Simulation summary

Ba2H2O2ClI [P3m1], Se atom occupying a Cl lattice site, 1/4 substitution; HSE; calculated largest gap near EF: 3.924 eV; calculated energy of the lowest unoccupied state relative to the highest occupied state: 0.633 eV; net spin magnetisation per cell: 1 Bohr magnetons; maximum atom-resolved spin moment: 0.517 Bohr magnetons
scandium indium gallium nitride (ScIn2Ga2N5) [Cm], neutral antisite In on the Ga sublattice (site 2 of 2), 30-atom supercell; HSE; calculated largest gap near EF: 2.122 eV; calculated energy of the lowest unoccupied state relative to the highest occupied state: 2.122 eV
Ag3NO3Se [R3c], Sn atom occupying a N lattice site, 1/4 substitution; r²SCAN; calculated largest gap near EF: 0.421 eV; calculated energy of the lowest unoccupied state relative to the highest occupied state: 0.000 eV
MgMnBi2S4Cl2 [C2/m], neutral S monovacancy (4-fold site), 30-atom supercell; DD-r2SCANH (remark: not the ground state); calculated largest gap near EF: 1.792 eV; calculated energy of the lowest unoccupied state relative to the highest occupied state: 1.792 eV; net spin magnetisation per cell: 15 Bohr magnetons; maximum atom-resolved spin moment: 4.532 Bohr magnetons
ZrSn4S4Se6 [P3m1]; HSE06+D3(BJ); calculated largest gap near EF: 1.163 eV; calculated energy of the lowest unoccupied state relative to the highest occupied state: 1.163 eV
Na2MnSiSe4 [P-4], neutral Si monovacancy, 32-atom supercell; RS-DDH; calculated largest gap near EF: 1.713 eV; calculated energy of the lowest unoccupied state relative to the highest occupied state: 1.047 eV; net spin magnetisation per cell: 0.000 Bohr magnetons; maximum atom-resolved spin moment: 4.058 Bohr magnetons
tantalum tungsten rhenium sulfide (TaWReS6), As atom occupying a S lattice site (next to 1 Re and 2 W) in a sheet, 1/30 substitution; TM; calculated largest gap near EF: 1.130 eV; calculated energy of the lowest unoccupied state relative to the highest occupied state: 0.000 eV
Cd2ZnS2Se [R3], P substituting for Se (next to 4 Cd), 1 in 4; HSE; calculated largest gap near EF: 1.614 eV; calculated energy of the lowest unoccupied state relative to the highest occupied state: 0.000 eV